DFT results

Crystal & Space group & Case & Method & Remark & Result \\
\hline
AuTeI & P21/c & (001) surface, 10.7 Å film & r²SCAN & - & surface energy per unit area 0.18 J/m^2 \\
CdAg(11-20) surface & No. 187 & thickness t = 9.0 Å & PBE+D3 & doubtful & D(E) averaged from about 0.2 eV below to about 0.2 eV above E$_F$ 0.330 states/eV per atom \\
Hf$_2$TaNbC$_4$ & No. 12 & neutral missing hafnium atom (site 3 of 3), supercell of 32 atoms & GGA-PBE & doubtful: it relaxed to a cell whose proportions differ from the given one's by over 8% & D(E) averaged from about 0.4 eV below to about 0.4 eV above E$_F$ 0.235 states/eV per atom \\
TiWMoReS$_8$ & No. 25 & - & GGA-PBE & - & D(E) averaged from about 0.4 eV below to about 0.4 eV above E$_F$ 0.183 states/eV per atom \\
PtNiSi$_2$(010) surface & No. 26 & thickness t = 11.6 Å & AM05 & doubtful: it includes the strain energy of another functional's geometry & surface energy per unit area 2.42 J/m^2 \\
GaAlSb$_2$ & No. 156 & zinc incorporated on the aluminum sublattice, dopant: Zn, 11.1% & mBJ & - & calculated largest gap near E$_F$ 0.620 eV; calculated energy of the lowest unoccupied state relative to the highest occupied state 0.000 eV \\
GaAlP2 & P1 & Sn substituting for Ga (site 2 of 3), 1 in 6 & GGA-PBE & - & a-axis lattice constant 3.932 Å; lattice parameter b 6.413 Å; lattice parameter c 10.35 Å; average distance from the dopant site to its 4 nearest neighbors 2.576 Å; atomic volume change ΔΩ/Ω$_0$ 2.499 % \\
Ga$_2$SeS & No. 156 & two-dimensional (2D) nanosheet, 3 layers thick & revPBE+D3 & doubtful & ionization potential (IP) 5.71 eV \\
BiSb$_3$Te$_6$ & No. 6 & two-dimensional (2D) nanosheet, 2 layers thick & PBEsol+D3(BJ) & - & electron affinity χ 4.41 eV \\
CdZnSe$_2$(11-20) surface & No. 160 & thickness t = 8.3 Å & GGA-PBEsol & - & electron affinity χ 4.14 eV \\
Co$_3$Ni & No. 123 & - & vdW-DF-cx & - & D(E) averaged from about 0.2 eV below to about 0.2 eV above E$_F$ 1.101 states/eV per atom; average electron speed at the Fermi level 3.035 10⁵ m/s; spin polarisation of the electronic states near the Fermi level -71.19 %; largest local spin magnetic moment μ$_{spin}$ 1.601 μ_B \\
GaAlNP & No. 25 & - & GGA-PBE & - & a-axis lattice constant 3.510 Å; lattice parameter b 3.573 Å; lattice parameter c 4.947 Å \\